crystal	system	functional	remark	classical activation energy for electron capture at charge +3, from the CC diagram [eV]	electron capture barrier from Marcus theory (initial charge state +3) [eV]
baddeleyite-type HfO$_2$	arsenic-for-oxygen substitution, on the O site with 3 Hf neighbours at a mean 2.08 Å, net spin 0 μB at charge +3 and 1 μB at charge +2, in a metastable form at charge +3	r2SCAN	it has rearranged away from the named sites; one charge is never the lowest (negative U); such barriers missed their lab check, and real ones can be far lower	0.58	0.28